Simulation summary

Calculations on Pd$_4$ZrAs$_2$ in P4$_2$/mnm with r²SCAN yield a field gradient Vzz (Zr) of -10.2 ×10²¹ V/m², a field gradient's asymmetry (Zr) of 0.37, a quadrupole coupling size (Zr) of 43.4 MHz, a highest NQR line (Zr) of 12.7 MHz, a field gradient Vzz (As) of -5.88 ×10²¹ V/m² and a field gradient's asymmetry (As) of 0.14. Calculations on Pb2MnSnBr8 in P2/m with r2SCAN+U+rVV10 yield a magnetic moment of 0.00 μB/atom.